Simulation summary

bare TiN(100), one impact of a neutral 35 eV Ar atom, incident along the normal, on a line that passes 1.08 Å from N at the top and 1.12 Å from Ti 0.2 Å below the top, slab at 0 K, at the moment of the greatest force on the projectile by r2SCAN molecular dynamics (remark: one trajectory, not a mean) -> F_net on the projectile 39.0 eV/Å, distance r from the incident particle to the nearest Ti atom 1.60 Å, depth of the projectile relative to the highest host atom (positive below, negative above) -0.83 Å, kinetic energy of the projectile 11.77 eV
(111) face of copper, initially clean, with 9.1 Cl per nm² added, one impact of a neutral 15 eV Ar atom, incident along the normal, aimed at a point 0.1 Å from the highest atom, which is Cl, on a line that passes 0.11 Å from Cl 1.6 Å above the top and 1.10 Å from Cu 0.4 Å below the top, slab at 0 K, at the moment of the greatest force on the projectile by r2SCAN molecular dynamics (remark: one trajectory, not a mean) -> F_net on the projectile 19.8 eV/Å, distance r from the incident particle to the nearest Cl atom 1.76 Å, depth of the projectile relative to the highest host atom (positive below, negative above) -3.09 Å, kinetic energy of the projectile 4.10 eV